Calculated properties

InPO4 [P6_222, No. 180] by r2SCAN -> computed E_g 3.80 eV [experiment: InPO4 (orthorhombic, Cmcm): band gap 4.5 eV]
ScPt2Zn [P4/mmm, No. 123] by PBEsol+SOC -> computed E_g 0.00 eV
CsSrCO3F [P-6m2] by HSE06 -> computed E_g 6.00 eV
Ga2GeO [I-42d] by PBEsol -> computed E_g 0.00 eV
Y2NiZn [P21/m] by LDA -> computed E_g 0.00 eV
Cd3MnTe4 [R3m, No. 160], AFM, alternating (10-10) planes by LDA -> computed E_g 0.77 eV
SiS2 [P4_2/nmc, No. 137] by B3PW91 -> computed E_g 3.05 eV
ordered TiCoSi0.5Ge0.5 [Pmc2_1, No. 26], ordering with Pmc21 symmetry, 67% of pairs unlike by HSE12s -> computed E_g 0.00 eV